Calculated properties

GdNi₂Be₃ [P6/mmm, hexagonal] by r2SCAN → maximum on-site magnetic moment 7.12 Bohr magnetons, magnetisation μ_0M 1.20 T, modulus of the electron spin polarization P(E_F) 10 %, energy of the lowest non-ferromagnetic order relative to the ferromagnetic state 8 meV per magnetic atom
Gd₂CCl₂ [P3̄m1, trigonal] by PBE → maximum on-site magnetic moment 6.88 Bohr magnetons, magnetisation μ_0M 1.30 T, energy of the lowest non-ferromagnetic order relative to the ferromagnetic state 0.0 meV per magnetic atom